First-principles data

With r2SCAN + one-dimensional multiphonon theory with HSE06 coupling, we obtain for the C–P complex (C_O–P_Si) in α-quartz SiO2 [P3221] (net spin 2 μB at charge +1 and 1 μB at charge 0) (remark: such values missed their lab check badly, and real capture can be far faster) a hole-capture cross section of the 0 charge state at 300 K, direct multiphonon process of 2e-17 cm².

With PBEsol, we obtain for the band of the Si-N stretch of NH2 bonded to Hf and Si (the lower in wavenumber of 2 such; one mode per cell) at the reacting site after the step N-H* + N-Hf(NH2)3* → (N)2Hf(NH2)2* + NH3 (earlier: HfCl4 binds at N-H and loses Cl as HCl, then NH3 replaces the grafted group's Cl with NH2, releasing HCl (three times)) on β-Si3N4(0001) with 6.0 NH2 and 6.0 NH per nm² (1.5 nm² cell) (remark: not checked against measurements; the product may have lower forms) an IR intensity per cell with the field normal to the surface of 29 km/mol.

With DLPNO-CCSD(T)/CBS//B3LYP-D4 plus ωB97M-V/SMD solvation, we obtain for the aqueous reaction H2O + C2H8O2Si2 (SMILES O[Si]1(O)C[SiH2]C1) → Si(OH)3(CH2SiH2CH3) (undissociated molecules at 1 mol/L in pure water, no explicit solvent) (remark: checked against only a few measurements) a ΔG at 25 °C of -150.7 kJ/mol.

With HSE06, we obtain for fluorine interstitial (F_i) in amorphous Ga-Zn oxide with Ga:Zn = 2:1 (mean over sites, Fermi level at the conduction band minimum, against ½F2) (remark: a learned potential made the glass; not checked against measurements) a defect formation energy, q = -1 of -3.59 eV.

With RPBE//rev-vdW-DF2, we obtain for SiH2I2 adsorbed on the mixed nickel/silicon-terminated (111) face of NiSi already covered with 6.9 chlorine atoms per square nanometer (1.16 nm² cell) (remark: the same calculation in rev-vdW-DF2 missed its lab check on clean surfaces; it may split as it lands) an adsorption energy, with more negative values meaning stronger binding of 0.32 eV.

With r2SCAN on r2SCAN+rVV10 geometries, we obtain for an O atom (in ClMoO2; bonded to Mo, and to Ti of the surface) of reacted MoO2Cl2 (split into ClMoO2 (on O and Ti) and Cl (on Ti)) on clean rutile TiO2(110) surface (coverage 0.87 per nm²) (remark: other products may be lower) an O Bader charge (ground state) of -0.96 e, a final-state partial charge on O from Bader analysis, including the charge of the core hole of -0.63 e and a ΔN_Bader of the adsorbate (core-hole state minus ground state, overestimates charge transfer) of 0.31.

With PW6B95-D3(BJ)//ωB97X-D3(BJ), we obtain for the gas-phase silylation Mo(CH2CHCH2)Cp(CO)2 + SiHCl3 → Mo(SiCl3)Cp(CO)2 + CH3CHCH2 (remark: not checked against measurements; DFT didn't confirm the whole path; part of the path wasn't followed, so the barrier may be higher) an enthalpy of activation at 298 K measured from the separated reactants along the singlet path of 77.0 kJ/mol.

Calculations on an O atom (neighbours Ga at 1.84 Å (which has 4 O), Zn at 1.93 Å (4 O), In at 2.21 Å (6 O); 3.0 Å from the defect) at an O vacancy (charge +2; the missing O was bonded to 1 Ga and 3 Zn; nearest metals Zn at 2.0 Å, Zn at 2.0 Å, Ga at 2.2 Å, Zn at 2.8 Å and Ga at 3.0 Å) in amorphous multicomponent oxide with In, Ga and Zn cations in a mole ratio of 1:3:6 with r2SCAN with half a core hole (remark: such values missed their lab check; a learned potential made the glass; includes a lasting rearrangement of the glass) yield a shift in the O K-edge absorption threshold with respect to the same atom without the defect of -1.28 eV and a centre-of-gravity shift of the O K-edge absorption spectrum with respect to the same atom in the defect-free cell of -0.39 eV.

Calculations on the Al–B complex (Al_Mg–B_Mg) in rock-salt MgO (charge +1, spin 1/2, about Cs symmetry, nucleus: B with 3 O at 1.53 Å and 3 Mg at 2.53 Å, part of the defect and with the most spin) with r2SCAN on HSE06 geometries yield a ¹¹B quadrupolar coupling constant CQ of -1.55 MHz and a local spin population from Voronoi analysis of 0.658 electrons.

Calculations on Ga-site Hf (Hf_Ga) in zinc-blende GaAs [F-43m] (neutral, 1 unpaired electron) with HSE06 (remark: from a small supercell, whose images affect the defect strongly; the force constants are rough) yield an on-site IFC of Hf (softest axis) of 13.3 eV/Å², a Hf self-force constant in the principal direction of intermediate stiffness of 14.0 eV/Å² and an on-site force constant of Hf along the stiffest direction of 14.0 eV/Å².

With optB86b-vdW on r2SCAN geometries, we obtain for Ca diffusion via vacancies in TaC [Fm-3m] (on Ta's site, paired with a vacancy of Ta) (remark: the same calculation in r2SCAN missed its lab check; a saddle isn't fully relaxed) a diffusion activation energy at constant vacancy concentration of 5.66 eV.

Calculations on C on O's site next to Y on Al's site in alpha-Al2O3 [R-3c] (in its lowest form at each charge) with HSE06 (remark: not checked against measurements) yield a (0/-) thermodynamic transition level above the valence band edge of 3.93 eV, a shift per unit pressure of the (0/-1) defect level measured from the valence band edge, ET − EV of 12 meV/GPa and a linear pressure coefficient of E_CBM − ε(0/-1) of 39 meV/GPa.